Simulation summary

Crystal	Space group	Case	Theory	Remark	BSE absorption cross-section at the first O K-edge peak [Mb]
Rb3TlO3	P21/c	-	the Bethe-Salpeter equation for an X-ray absorption spectrum (on r2SCAN's bands)	at one of O's 3 sites	1.97
2H delafossite CuYO<sub>2</sub>	-	-	the Bethe-Salpeter equation for an X-ray absorption spectrum (on r2SCAN's bands)	-	1.91
lanthanum cerate (La<sub>2</sub>Ce<sub>2</sub>O<sub>7</sub>)	Fd-3m	-	the Bethe-Salpeter equation for an X-ray absorption spectrum (on r2SCAN's bands)	at one of O's 2 sites	1.54
n = 2 Ruddlesden–Popper Ti<sub>2</sub>Sr<sub>3</sub>O<sub>7</sub>	-	-	the Bethe-Salpeter equation for an X-ray absorption spectrum (on r2SCAN's bands)	at one of O's 3 sites	1.70
Ag2SeO4	Fddd	-	the Bethe-Salpeter equation for an X-ray absorption spectrum (on r2SCAN's bands)	-	1.78
Bi<sub>2</sub>SrO<sub>6</sub>	P-31m	-	the Bethe-Salpeter equation for an X-ray absorption spectrum (on r2SCAN's bands)	-	2.59
Ag2CrO4	Pnma	-	the Bethe-Salpeter equation for an X-ray absorption spectrum (on r2SCAN's bands)	at one of O's 3 sites	2.39
BiCeSrBaO<sub>6</sub>	P-1	-	the Bethe-Salpeter equation for an X-ray absorption spectrum (on r2SCAN's bands)	at one of O's 6 sites	1.53
DySnO3Cl	C2/m	-	the Bethe-Salpeter equation for an X-ray absorption spectrum (on r2SCAN's bands)	at one of O's 3 sites	2.17
SbB<sub>3</sub>O<sub>6</sub>	C2	-	the Bethe-Salpeter equation for an X-ray absorption spectrum (on r2SCAN's bands)	at one of O's 3 sites	0.97
MoTmO<sub>4</sub>F	P2<sub>1</sub>/c	-	the Bethe-Salpeter equation for an X-ray absorption spectrum (on r2SCAN's bands)	-	2.07
K<sub>4</sub>Ti<sub>2</sub>(O<sub>2</sub>)<sub>2</sub>F<sub>8</sub>·H<sub>2</sub>O	C2/c	-	the Bethe-Salpeter equation for an X-ray absorption spectrum (on r2SCAN's bands)	at one of O's 3 sites	5.76
Ti<sub>2</sub>Dy<sub>2</sub>O<sub>5</sub>S<sub>2</sub>	I4/mmm	-	the Bethe-Salpeter equation for an X-ray absorption spectrum (on r2SCAN's bands)	at one of O's 2 sites	1.57
chromium(VI) oxide (CrO<sub>3</sub>)	Ama2	-	the Bethe-Salpeter equation for an X-ray absorption spectrum (on r2SCAN's bands)	at one of O's 3 sites	2.13
Zr<sub>3</sub>Y<sub>4</sub>O<sub>12</sub>	P-1	element: O, site: O3	the Bethe-Salpeter equation for an X-ray absorption spectrum (on r2SCAN's bands)	at one of O's 6 sites	1.80
As2S3O12	P21/c	-	the Bethe-Salpeter equation for an X-ray absorption spectrum (on r2SCAN's bands)	-	1.93
Y3InO6	R-3	-	the Bethe-Salpeter equation for an X-ray absorption spectrum (on r2SCAN's bands)	at one of O's 2 sites	2.29
CuBa<sub>2</sub>O<sub>2</sub>I	P2<sub>1</sub>/m	-	the Bethe-Salpeter equation for an X-ray absorption spectrum (on r2SCAN's bands)	at one of O's 4 sites	2.25
In<sub>2</sub>Ba<sub>3</sub>O<sub>5</sub>Cl<sub>2</sub>	I4/mmm	-	the Bethe-Salpeter equation for an X-ray absorption spectrum (on r2SCAN's bands)	at one of O's 2 sites	1.72
Zn2BeO3	Imm2	-	the Bethe-Salpeter equation for an X-ray absorption spectrum (on r2SCAN's bands)	at one of O's 2 sites	1.71
LaVO4	P21/c	element: O	the Bethe-Salpeter equation for an X-ray absorption spectrum (on r2SCAN's bands)	at one of O's 4 sites	1.94
Na5Tm4Si4O16F	I-4	-	the Bethe-Salpeter equation for an X-ray absorption spectrum (on r2SCAN's bands)	at one of O's 4 sites	1.80
X2-Sc2SiO5	C2/c	-	the Bethe-Salpeter equation for an X-ray absorption spectrum (on r2SCAN's bands)	-	1.83
Ti<sub>2</sub>Tl<sub>2</sub>O<sub>5</sub>	C2/m	-	the Bethe-Salpeter equation for an X-ray absorption spectrum (on r2SCAN's bands)	at one of O's 3 sites	2.34
BaCdO2	Pnma	element: O, site: O2	the Bethe-Salpeter equation for an X-ray absorption spectrum (on r2SCAN's bands)	at one of O's 2 sites	1.46
CdGe2O5	P-1	element: O, site: O3	the Bethe-Salpeter equation for an X-ray absorption spectrum (on r2SCAN's bands)	at one of O's 5 sites	2.07
ordered Mg<sub>0.75</sub>Zn<sub>0.25</sub>O	Pmn2<sub>1</sub>	-	the Bethe-Salpeter equation for an X-ray absorption spectrum (on r2SCAN's bands)	at one of O's 3 sites	1.82
LiGaW2O8	P2/c	-	the Bethe-Salpeter equation for an X-ray absorption spectrum (on r2SCAN's bands)	-	3.81
cubic BZO	-	-	the Bethe-Salpeter equation for an X-ray absorption spectrum (on r2SCAN's bands)	-	2.07
SnZrO<sub>4</sub>	Cmmm	-	the Bethe-Salpeter equation for an X-ray absorption spectrum (on r2SCAN's bands)	at one of O's 2 sites	2.17
monazite-type strontium selenate	-	-	the Bethe-Salpeter equation for an X-ray absorption spectrum (on r2SCAN's bands)	at one of O's 4 sites	3.19
Bi<sub>2</sub>TmO<sub>4</sub>Cl	P4/mmm	-	the Bethe-Salpeter equation for an X-ray absorption spectrum (on r2SCAN's bands)	-	2.07